Simulation summary

the reaction HI* → H* + I* on Ru(0001) precovered with 1.3 hfac per nm², 1.59 nm² cell, hfac: hexafluoroacetylacetonate by RPBE//rev-vdW-DF2 (remark: the clean surface's value is doubtful; the saddle is mainly another motion than the bond's breaking; the clean surface's cell may differ in width) → transition-state destabilisation relative to the clean surface, both energies referenced to the gas (positive = less stable) 0.02 eV